Compound & Space group & Functional & Static dielectric constant \\
\hline
monoclinic SrCaAl2Si2O8F2 & C2 & r²SCAN & 9.1 \\